Computed values

At the r2SCAN-D4//ωB97X-D3(BJ) level, the gas-phase dissociative ionization e⁻ + YCl3(NCMe) → YCl2(NCMe) + Cl⁺ + 2 e⁻ (NCMe: acetonitrile) (remark: not checked against measurements) shows a thermochemical onset at 0 K of 18.05 eV.
According to harmonic transition-state theory on r2SCAN+rVV10//rev-vdW-DF2, the reaction AlH3(N(CH3)3)* → AlH3* + N(CH3)3* on Al/Sc-terminated Al3Sc(111) (remark: the same calculation in rev-vdW-DF2 missed its lab check on barriers; it probably has a faster way to split) has a log10(k_1/s⁻¹), forward step, T = 200 °C of 5.9, a log10(k_1/s⁻¹), forward step, T = 300 °C of 7.2, a log10(k_1/s⁻¹), forward step, T = 400 °C of 8.2, a log10 of the reverse reaction rate per site in s⁻¹ at unit coverages and 300 °C of 6.3 and a log10 of the reaction probability per incident gas molecule at 300 °C of 0.0.
At the optB86b-vdW on r2SCAN geometries level, solute Au atoms in hafnium nitride (HfN) (space group #225) (rich limits from the elemental reference phases or the onset of spontaneous vacancy formation, neglecting secondary compound phases) (remark: the same calculation in r2SCAN missed its lab check) shows an equilibrium activation energy for diffusion by the Hf vacancy mechanism, relative to its most stable site (Hf-rich limit) of 6.09 eV, an equilibrium activation energy Q for diffusion via N vacancies in the Hf-rich limit, measured from its lowest-energy site of 3.26 eV, an equilibrium activation energy Q for diffusion via Hf vacancies in the N-rich limit, measured from its lowest-energy site of 3.18 eV and an equilibrium activation energy for diffusion by the N vacancy mechanism, relative to its most stable site (N-rich limit) of 6.99 eV.
At the TASK on r2SCAN geometries level, 3C-SiC (F-43m) with P on 3.7% of the C sites (1.8×10²¹ cm⁻³) (periodic array of neutral dopants, at the undoped r2SCAN lattice, no spin-orbit coupling) (remark: not checked against measurements) shows a Fermi energy measured from the bottom of the conduction band of 0.743 eV.
At the CCSD(T)//ωB97X-D3(BJ) level, gaseous PdF4 (name: palladium tetrafluoride) (remark: not checked against measurements; a ground state's spin is unsure) shows an IE_ad (cation made up of loosely associated fragments) of 13.17 eV.
At the optB88-vdW on rev-vdW-DF2 geometries level, an ordered monolayer of the phosphonic acid C18H39O3P (R-PO(OH)2 → RPO3* + H2, R = octadecyl) on clean W(110) (remark: not checked against measurements; a small difference, which magnifies errors) shows a reaction energy ΔE_r per molecule inserted into the monolayer (from 3.54 to 4.04 molecules/nm², negative if downhill) of -5.7 eV and a reaction energy ΔE_r per molecule inserted into the monolayer (from 4.04 to 4.72 molecules/nm², negative if downhill) of -6.1 eV.
At the r2SCAN+rVV10 level, Pca2_1 Hf0.5Zr0.5O2:(Gd,Sc) with 6.25% Gd and 6.25% Sc on the cation sublattice and 3.12% charge-compensating V_O on the O sublattice (at zero stress, single quasirandom Hf14Zr14Gd2Sc2O62 supercell without domain walls, tensor axes: 1 long axis, 3 along P (P = 0 in fluorite)) (remark: the polar phase is strongly distorted) shows a frozen-ion elastic constant C33 of 442 GPa.
According to r2SCAN+rVV10, Pca2_1 ZrO2:(La,Si) with 12.5% La and 6.25% Si on the cation sublattice and 3.12% charge-compensating V_O on the O sublattice (at zero stress, single quasirandom Zr26La4Si2O62 supercell without domain walls, tensor axes: 1 long axis, 3 along P (P = 0 in fluorite)) (remark: the polar phase is strongly distorted) has a frozen-ion elastic constant C33 of 396 GPa.
At the rev-vdW-DF2 level, NH3* → NH2* + H* on Ir(111) at a MeCp precoverage of 1.2 nm⁻² (simulation cell of 1.61 nm² in the surface plane) (remark: this method missed its lab check on clean surfaces' barriers) shows a barrier height from the adsorbed reactant to the transition state of 1.24 eV and an E_TS − E(separately adsorbed products) of 0.90 eV.
According to PBEsol on rescaled r2SCAN geometries, a free-standing 0.64 nm diameter [100] nanowire of Rh (space group Fm-3m) (9 atoms per repeat, 300 K, current along the wire) (remark: not checked against measurements; functionals differ widely on its moments; very sensitive to the Fermi level) has a conductance in the ballistic limit (Fermi energy shifted by -0.2 eV) of 4.84 G₀, a conductance in the ballistic limit (Fermi energy shifted by -0.1 eV) of 4.46 G₀, a conductance in the ballistic limit (Fermi energy shifted by +0.1 eV) of 4.33 G₀ and a conductance in the ballistic limit (Fermi energy shifted by +0.2 eV) of 4.49 G₀.
At the HSE06 level, O interstitial in amorphous In-Ga-O (In:Ga = 1:2) (at a site where it rests at charge 0 as a peroxide ion, with O bonded to Ga at 1.95 Å, In at 2.31 Å, In at 2.54 Å, and O bonded to In at 2.19 Å, In at 2.22 Å, In at 2.49 Å) (remark: a learned potential made the glass; not checked against measurements, and a related check on crystals missed; the RPA puts such levels lower in energy; one site in one model) shows a (0/2-) level's depth below the conduction band minimum of 1.41 eV.
At the PBE0-D3(BJ)//ωB97X-D3(BJ) level, the gas-phase dissociative ionization e⁻ + PdH(acac) → Pd(acac) + H⁺ + 2 e⁻ (acac: acetylacetonato) (remark: not checked against measurements) shows a thermochemical onset at 0 K of 15.79 eV.
According to HSE06 ΔSCF on r2SCAN geometries, an In atom (with a share of the trapped electrons; neighbours O at 2.14, 2.19, 2.25, 2.32 and 2.40 Å; nearest metal Zn at 2.73 Å; 2.82 Å from the defect) at interstitial H (charge -1; as a hydroxyl; nearest metals Zn at 2.4 Å, Zn at 2.6 Å, In at 2.8 Å, In at 2.8 Å and In at 2.9 Å) in a-InGaZnO4 (remark: not checked against measurements; a learned potential made the glass; it may ionize in a larger cell; metals trap two of the electrons, and in HSE06 such forms are almost never as stable as charge +1; without the cell's charged background, about 0.2 eV higher per unit of positive charge) has an In 3d XPS binding energy shift vs. the mean over In atoms in the defect-free film of -1.00 eV.
According to scalar-relativistic r2SCAN, the isolated neutral He–Cd diatomic system (lowest-energy state found, ratio of the interatomic potential to the unscreened nuclear repulsion) (remark: not checked against measurements) has a Coulomb screening factor for atoms 0.3 Å apart of 0.184, a Coulomb screening factor for atoms 0.35 Å apart of 0.148, a Coulomb screening factor for atoms 0.4 Å apart of 0.119, a Coulomb screening factor for atoms 0.45 Å apart of 0.0968, a Coulomb screening factor for atoms 0.5 Å apart of 0.0793 and a Coulomb screening factor for atoms 0.6 Å apart of 0.0552.
At the harmonic transition-state theory on RPBE//rev-vdW-DF2 level, the reaction cyclo[C(CH2CH3)(O)CHCHCHCHCH]* → cyclo[C(CH2CH3)(O)CCHCHCHCH]* + H* on Mo(321) shows a log10(k_1/s⁻¹), forward step, T = 200 °C of 4.5, a log10(k_1/s⁻¹), forward step, T = 300 °C of 6.0, a log10(k_1/s⁻¹), forward step, T = 400 °C of 7.1 and a log10 of the reverse reaction rate per site in s⁻¹ at unit coverages and 300 °C of 6.1.
At the r2SCAN+rVV10 level, the reaction O-H* + Zr(NEtMe)4 → O-Zr(NEtMe)3* + HNEtMe (first ligand exchange) on hydroxylated monoclinic ZrO2(-111) with 4.5×10¹⁴ cm⁻² bridging OH groups (1.33 nm² slab cell) (remark: crowded by its periodic images) shows a ZPE(TS) − ZPE(adsorbed state) of -0.10 eV and a ZPE(TS) − ZPE(separated reactants) of -0.08 eV.